Calculated properties

| Formula | Space group | System | Functional | Remark | Result |
|---|---|---|---|---|---|
| monoclinic hafnium dioxide | P2₁/c | complex of an interstitial hydrogen atom and an interstitial nitrogen atom, charge 0, C1 symmetry, local vibrational mode: the 2nd highest of 4, a bend or wag of H across its bond to N | PBEsol at r2SCAN's lattice | - | harmonic wavenumber 1396 cm-1 |
| the reaction Ru(CH2CHCHCH2)(PhEt)(g) + 2 N2H4(g) → Ru(s) + PhEt(g) + 4 HCN(g) + 5 H2(g) | - | PhEt: ethylbenzene | r2SCAN+rVV10//rev-vdW-DF2 | this method missed its lab check, putting depositions too far uphill | electronic reaction energy 4.21 eV; reaction free energy with each gas at 1 bar (200 °C) -1.88 eV; reaction free energy with each gas at 1 bar (300 °C) -2.87 eV; reaction free energy with each gas at 1 bar (400 °C) -3.88 eV |
| the reaction cyclo[C(CCH2)CHCH(O)CHCHCH]* + O* → cyclo[C(CCH)CHCH(O)CHCHCH]* + OH* on Mo(111) | - | - | harmonic transition-state theory on optB88-vdW//rev-vdW-DF2 | the same calculation in rev-vdW-DF2 missed its lab check on barriers | log10 of the forward rate constant in s⁻¹ (200 °C, per site at unit coverages) 3.0; log10 of the forward rate constant in s⁻¹ (300 °C, per site at unit coverages) 4.7; log10 of the forward rate constant in s⁻¹ (400 °C, per site at unit coverages) 6.0; log10 of the backward rate constant in s⁻¹ (300 °C, per site at unit coverages) 7.7 |
| InGaZnO₄ (indium gallium zinc oxide) | P2/m | complex of aluminum at the gallium position and nitrogen at the oxygen position, Ga and Zn ordered in rows, charge +2, spin 1/2, on the O site with 2 Ga and 2 Zn at a mean 1.99 Å, about Cs symmetry, nucleus: Zn with 3 O at 1.97 to 1.98 Å and 1 N at 2.12 Å, 2.12 Å from the atom with the most spin, mean of 2 alike | DD-PBE0 on HSE06 geometries | - | quadrupole coupling eQVzz/h of ⁶⁷Zn 17.2 MHz; net spin on the atom (in its Voronoi cell) 0.035 electrons |
| interstitial H near the strained-Si₀.₅Ge₀.₅/Si(001) interface (pseudomorphic) | - | site 8.1 Å into the Si₀.₅Ge₀.₅ layer from interface 1, +1 charge state bonded to 1 Ge + 1 Si, -1 charge state bonded to 1 Si | TASK | one site in one model; the same calculation in HSE06 missed its lab check | effective correlation energy U (charge 0) -0.61 eV |
| a-SiO₂ with 4.1 surface OH sites per nm² | - | band of the Si-O stretch of OH bonded to Si (mixed with the motion of the slab's own bonds; the higher in wavenumber of 2 such; one mode per cell) at the reacting site before the step O-H* + SiCl4 → O-SiCl3* + HCl, supercell cross-section 1.5 nm² | r2SCAN+rVV10 | one small patch, and a learned potential made the glass | mean length of the stretching bonds 1.620 Å; Cartesian force constant between the bond's two atoms (along the bond) 28.6 eV/Å²; share of the named motion in the band 66 % |
| diamond cubic Si | Fd-3m | interstitial Mo, charge +1, spin 1/2, about C3v symmetry, nucleus: Si with 4 Si at 2.34 to 2.35 Å, 4.83 Å from the atom with the most spin | HSE | sensitive to the k-mesh | net spin on the atom (in its Voronoi cell) 0.053 electrons; net s spin on the atom (in its PAW sphere) 0.005 electrons; net p spin on the atom (in its PAW sphere) 0.025 electrons; net d spin on the atom (in its PAW sphere) 0.001 electrons |
| homogeneous gas reaction in which RhCl(CO) oxidatively adds H₂ to afford RhH₂Cl(CO) | - | - | ωB97X-D3(BJ) | - | H-H distance (broken bond, in the product) 1.98 Å; H-H Mayer bond order (broken bond, in the product) 0.02; Rh-H distance (new bond in the product) 1.50 Å; Rh-H Mayer bond order (new bond in the product) 0.96; Hirshfeld charge on the Rh in the product 0.33 e |
| gaseous SeH(NCO) | - | - | PBE0-D3(BJ) | - | Se-H distance (centre to ligand) 1.466 Å; Se-N distance (centre to ligand) 1.833 Å; intrinsic atomic orbital charge on the central Se 0.24 e; Bader charge on the central Se 0.58 e |
| polar orthorhombic (Pca21) ZrO2 | - | clamped to the polar phase's (111) plane at -2% biaxial strain, in its own lowest orientation | GGA-PBEsol | not checked against measurements | energy relative to the polar Pca21 film -0.4 meV per formula unit |
| gaseous W(CO)(NH3)⁻ | - | quartet, anion of: ammine(carbonyl)tungsten | PBE0-D3(BJ)//ωB97X-D3(BJ) | - | electronic energy of the sextet relative to the quartet 0.43 eV |
| Na–Hf pair (neutral atoms, isolated) | - | lowest electronic state found, classical scattering, repulsive part of the potential, vs. center-of-mass energy | scalar-relativistic LDA | not checked against measurements | momentum-transfer cross section (at 100 eV) 3.53 Å²; momentum-transfer cross section (at 300 eV) 2.05 Å²; momentum-transfer cross section (at 1000 eV) 1.07 Å²; momentum-transfer cross section (at 3000 eV) 0.534 Å² |
| 4H-SiC(0001):H (one H on every first-layer Si) | - | N atom (in C6H18HfN3; bonded to 2 C and Hf; one of 3 alike) of the adsorbed product of the step Si-H* + Hf(NMe2)4 → Si-Hf(NMe2)3* + HNMe2, coverage 1.02 × 10¹⁴ cm⁻² | PBEsol ΔSCF on r2SCAN+rVV10 geometries | its lab check passed, but had no case like this; the product may have lower forms | core-level N 1s binding energy (from the vacuum level of the adsorbate-free surface, calibrated to one measured line) 403.43 eV |
| zinc-blende InP | F-43m | B on In's site, charge 0, Td symmetry, local vibrational mode: the highest of 2, 3-fold degenerate | r²SCAN | - | isotope shift of the harmonic wavenumber (¹⁰B in place of ¹¹B at the defect's B) 20.2 cm-1 |
| AlAs (aluminium arsenide) | - | boron at the arsenic position, defect charge -2, concentration 1e20 cm⁻³, carrier-phonon scattering not included | r2SCAN + T-matrix and Boltzmann transport | this method missed its lab check on dopants that give free carriers; the defect's scattering is probably a little low | reduction of the lattice thermal conductivity at 300 K 49 %; added thermal resistivity at 300 K 9.7 m K/kW |
| adsorbed CHNH₂ on Pt(111) | - | - | rev-vdW-DF2 | - | shortest bond from adsorbate C to surface Pt 2.03 Å; shortest bond from adsorbate N to surface Pt 2.12 Å; C-H bond length within the adsorbate 1.10 Å; C-N bond length within the adsorbate 1.47 Å; N-H bond length within the adsorbate 1.03 Å |
| a-InGaZnO (In:Ga:Zn = 4:2:3) | - | In atom (bonded to 6 O at 2.11 to 2.41 Å), non-defective cell, melt-quench realization 6 | r2SCAN with semicore states | such values missed their lab check, which had only other elements; a learned potential made the glass | quadrupole coupling C_Q of ¹¹⁵In 239 MHz |
| one F atom replacing one Sc atom 4.8 Å under the Sc-terminated (010) face of ScSi | - | axes c < a < b, F relaxes off the site | r2SCAN+rVV10 on rescaled rev-vdW-DF2 geometries | the same calculation in rev-vdW-DF2 missed its lab check on pure metals | substitution energy (F taken from gaseous HF minus ½ H2, Sc returned to solid Sc) 2.34 eV |
| a-SiN:H with 20 at.% H (Si₄₄N₆₂H₂₆ model) | - | reaction Si-N + HF → Si-F + H-N of one molecule with one Si-N bond, at one 1.76 Å bond picked as typical, with the attacked Si bonded to 4 N, and the leaving N to 1 H and 2 Si at angles of 103° and 121° to the bond, with the molecule beside it, before it reacts | r2SCAN+rVV10 | the glass is a bond-switching model | Bader charge of the attacked Si 3.08 e; Bader charge of the leaving N -1.93 e; Bader charge of the molecule's F -0.81 e; Bader charge of the transferred H 0.70 e |
| N occupying an interstitial site at the CsCl-type NiAl Σ5 (310)/[001] symmetric tilt grain boundary | - | boundary loaded with 1.29 solute atoms per nm² | RPBE | not checked against measurements | segregation energy from the same sort of site in bulk NiAl (negative if bound) (most stable site) -1.25 eV |
| GaF₃(011̄2) (5-fold-coordinated site) | - | reaction Ga* + 3 F* + 2 Hacac(g) → Ga vacancy + GaF(acac)2(g) + 2 HF(g) at a top Ga atom (originally bonded to 5 F), 2.01 nm^2 surface supercell | RPBE//r2SCAN+rVV10 | r2SCAN+rVV10 missed its lab check on which materials etch | overall reaction energy per atom removed 1.84 eV |
| MoI₂ (molybdenum(II) iodide) | Cmce | - | optB88-vdW//rev-vdW-DF2 | not checked against measurements | formation energy (from solid Mo and I₂ gas) -0.67 eV/atom |
| AlMe2Cl adsorbed on bare NiSi(010), in the setting Pnma, whose b is the shortest axis | - | coverage 0.89 per nm², intact | vdW-DF2 | not checked against measurements; the thin slab distorts; the surface is metastable, as it has a lower form; at best metastable, as a reacted form is lower in r2SCAN+rVV10 | adsorption energy (against half a free [AlMe2Cl]2 molecule) -0.11 eV |
| gaseous NbCl5(NH3) | - | name: amminepentachloroniobium | ωB97M-V without VV10//ωB97X-D3(BJ) | - | dipole moment 3.89 D |
| one Y atom on suspended monolayer 1H-MoS₂ where the two S atoms of one column are both exchanged for O | - | at the relaxed adatom position | r2SCAN+rVV10 | this method missed its lab check | distance from the sheet's mid-plane 2.58 Å |
| decomposition of adsorbed Mo(HCl)(NH)Cl₄ to adsorbed Mo(NH)Cl₄ and HCl over the Mo/N-terminated (001) surface of β-Mo₂N | - | - | harmonic transition-state theory on r2SCAN+rVV10//rev-vdW-DF2 | the same calculation in rev-vdW-DF2 missed its lab check on barriers; may include the slab's own magnetism | log10 of the forward rate constant in s⁻¹ (200 °C) 2.5; log10 of the forward rate constant in s⁻¹ (300 °C) 4.2; log10 of the forward rate constant in s⁻¹ (400 °C) 5.4 |
| Kr–Hg pair (neutral atoms, isolated) | - | lowest electronic state found, unrestricted calculation | scalar-relativistic Hartree-Fock | unlike r2SCAN's | net number of unpaired spins (0.45 Å apart) 2 |
| Ti in place of one Al atom 1.1 Å below the Al-terminated Al3Ti(110) surface | - | - | rev-vdW-DF2 | - | height of Ti above the clean surface's top atoms -1.32 Å; displacement of Ti from the lattice site 0.22 Å; distance from Ti to the nearest Ti 2.75 Å; distance from Ti to the nearest Al 2.81 Å; Bader charge of Ti 0.65 e; largest displacement of a host atom 0.11 Å |
| W(110), with half a layer of O in threefold hollows (2×1) | - | reaction aniline → NHPh* + H* (by N-H scission, with the H going to the surface's O), 1.13 nm² cell, gas at 10 Pa | transition-state theory on rev-vdW-DF2//r2SCAN+rVV10 | this method missed its lab check on sticking probabilities; with estimated vibrations | log10 of the rate constant of the reaction from the adsorbed state in s⁻¹ (250 °C) 5.6 |
| 8-layer WS₂ nanosheet with atomic planes ordered AbA BcB CaC AbA BcB CaC AbA BcB from bottom to top | - | site order: bottom to top, uppercase = anion | rev-vdW-DF2 with spin-orbit coupling | not checked against measurements | share of the valence band maximum on layer 6 from the bottom 29 %; share of the valence band maximum on layer 7 from the bottom 44 %; share of the valence band maximum on layer 8 from the bottom 16 %; conduction band minimum relative to the vacuum above (at 0.53 of the way from Γ to K) -4.727 eV; share of the conduction band minimum on layer 1 from the bottom 32 %; share of the conduction band minimum on layer 2 from the bottom 38 % |
| β-Si3N4(0001) with 6.0 NH2 and 6.0 NH per nm² | - | reaction N-H* + WCl5 → N-WCl4* + HCl (first ligand exchange), 1.50 nm² cell | transition-state theory on rev-vdW-DF2//r2SCAN+rVV10 | r2SCAN+rVV10 missed its lab check on barriers; a lower path may exist | log10 of the rate of crossing the barrier in s⁻¹ (from the gas at 1 Torr, per free site, 400 °C) 4.4; log10 of the rate constant of crossing the barrier in s⁻¹ (from an intermediate, 100 °C) 5.5; log10 of the rate constant of crossing the barrier in s⁻¹ (from an intermediate, 200 °C) 7.0; log10 of the rate constant of crossing the barrier in s⁻¹ (from an intermediate, 300 °C) 7.9; log10 of the rate constant of crossing the barrier in s⁻¹ (from an intermediate, 400 °C) 8.6 |
| In₂O₃ with an amorphous structure | - | In atom (bonded to 4 O; to 5 O without the defect; 2.36 Å from the defect) at an O vacancy holding one H (charge +1; as H on metal; the missing O was bonded to 4 In; nearest metals In at 2.2 Å, In at 2.2 Å, In at 2.4 Å, In at 2.6 Å and In at 3.6 Å) | r²SCAN | not checked against measurements; a learned potential made the glass; includes a lasting rearrangement of the glass; without the cell's charged background, about 0.2 eV higher per unit of positive charge; with the core hole its sign may differ | initial-state In 1s binding-energy shift (relative to its element's mean in the defect-free film) 0.17 eV; initial-state In 1s binding-energy shift (relative to the same atom without the defect) 0.38 eV |